Calculated properties

Formula	Symmetry	Method	Formation energy [eV per atom]
parkerite (Ni$_3$Bi$_2$S$_2$)	-	SevenNet-0 (machine-learned potential)	-0.31
LuSc$_3$AlN$_5$	R3m	GGA-PBE	-1.70